Calculated properties

1. Sb2Se2Te in R-3m: PBEsol+D3(BJ) (remark: without LO-TO splitting) highest zone-center phonon 197 cm-1